Computed values

Q: What does r²SCAN give for orthorhombic LiLaPaN$_{3}$ (Cmcm, #63)?
A: The a-axis hole mass m$_{h}$,a is 0.82 m_e, the m$_{h}$* (∥ b) is 2.9 m_e and the hole mass parallel to the c-axis is 5.6 m_e.

Q: What does r²SCAN give for monoclinic Nb$_{12}$O$_{29}$(SeO$_{4}$) (C2, #5)?
A: The m$_{h}$* (∥ b) is 3.4 m_e and the m$_{h}$ at 7° to [001] is 23 m_e.

Q: What does r2SCAN+rVV10 give for tetragonal Rb$_{2}$TlMg$_{2}$Br$_{7}$ (I4/mmm, #139)?
A: The hole eff. mass (ab plane) is 2.9 m_e and the hole mass parallel to the c-axis is 16 m_e.

Q: What does r²SCAN give for triclinic Li$_{8}$OsO$_{6}$ (P-1, #2)?
A: The m$_{h}$* (∥ b) is 5.5 m_e.

Q: What does r2SCAN+U+rVV10 give for CoMn2O6 (Cmce)?
A: The m$_{h}$* (∥ b) is 1.5 m_e, the hole mass parallel to the c-axis is 2.5 m_e and the a-axis hole mass m$_{h}$,a is 5.8 m_e.

Task: estimate the r2SCAN+U result for Ca2Mn2Si4O11(OH)4·2H2O (C2).
Answer: m$_{h}$* (∥ b) 1.2 m_e and a-axis hole mass m$_{h}$,a 2.6 m_e

Task: estimate the r2SCAN+rVV10 result for monoclinic NaCa$_{2}$InCl$_{8}$ (P2/m, #10).
Answer: m*$_{h}$ (21° off [10−1]) 3.6 m_e, m*$_{h}$ (19° off [101]) 10 m_e and m$_{h}$* (∥ b) 15 m_e

Task: estimate the r²SCAN result for triclinic CsZnBP$_{2}$O$_{8}$ (P-1, #2).
Answer: m*$_{h}$ (4° off [110]) 12 m_e, m*$_{h}$ (12° off [101]) 16 m_e and m*$_{h}$ (16° off [011]) 23 m_e

Q: What does r2SCAN+rVV10 give for rhombohedral RbTlCl$_{3}$ (R-3, #148)?
A: The hole eff. mass (ab plane) is 1.0 m_e and the hole mass parallel to the c-axis is 1.4 m_e.

Q: What does r²SCAN give for monoclinic Rb$_{4}$U$_{5}$O$_{16}$Cl$_{2}$ (P2$_{1}$/c, #14)?
A: The m$_{h}$ at 2° to [001] is 4.8 m_e and the m$_{h}$* (∥ b) is 5.2 m_e.

Task: estimate the r2SCAN+rVV10 result for monoclinic Rb$_{2}$HgAuCl$_{6}$ (C2/m, #12).
Answer: m$_{h}$* (∥ b) 1.0 m_e and hole mass parallel to the c-axis 7.8 m_e

Task: estimate the r2SCAN+rVV10 result for monoclinic Tl$_{3}$SeF (P2$_{1}$/m, #11).
Answer: m* of holes at 19° from the a-axis 0.26 m_e, m$_{h}$* (∥ b) 0.47 m_e and hole effective mass m$_{h}$* at 19° from the (001) normal 0.69 m_e

Q: What does r2SCAN+U give for monoclinic Ca$_{3}$Co$_{2}$Si$_{4}$O$_{14}$ (Cm, #8)?
A: The hole effective mass m$_{h}$* at 4° from the (001) normal is 2.6 m_e, the m* of holes at 4° from the a-axis is 7.6 m_e and the m$_{h}$* (∥ b) is 41 m_e.

Task: estimate the r2SCAN+rVV10 result for monoclinic C$_{12}$H$_{8}$N$_{4}$NiO$_{2}$ (P2$_{1}$/c, #14).
Answer: m$_{h}$* normal to the bc plane 2.2 m_e, hole mass parallel to the c-axis 30 m_e and m$_{h}$* (∥ b) 31 m_e

Q: What does r2SCAN+rVV10 give for C19H15NO3S (P-1)?
A: The m$_{h}$* (∥ b) is 1.6 m_e and the m* of holes at 6° from the a-axis is 35 m_e.

Task: estimate the r2SCAN+U+rVV10 result for monoclinic CsYCo$_{2}$Br$_{8}$ (C2/m, #12).
Answer: m*$_{h}$ (10° off [101]) 3.6 m_e, m$_{h}$* (∥ b) 20 m_e and m*$_{h}$ (16° off [10−1]) 26 m_e